Computed values

Formula, Space group, Theory, Result
NiCo5O12, P-1, r2SCAN+U+rVV10, mean Bader charge on nickel atoms 1.55 e; mean Bader charge on cobalt atoms 1.69 e; mean Bader charge on oxygen atoms -0.83 e
NbNi7Pt4, P-1, r2SCAN, magnitude of the Pt spin magnetic moment with spin-orbit coupling 0.19 Bohr magnetons; total m_s (with SOC) 4.57 μB per formula unit
Rb5Co2O4, P-1, r2SCAN, "linear pressure coefficient of E_g -30.5 meV/GPa; theoretical band gap volume deformation potential 0.82 eV; theoretical volume deformation potential of the minimum direct band gap 0.75 eV; relative change in magnetic moment per unit volumetric strain, (dM/M)/(dV/V) 0.17; bulk modulus −V(∂P/∂V) 27.0 GPa"
Rb4SrU3S12, Im-3m, r2SCAN+rVV10, shortest U–S bond length 2.42 Å; shortest Sr–S bond length 2.82 Å; shortest Rb–S bond length 3.70 Å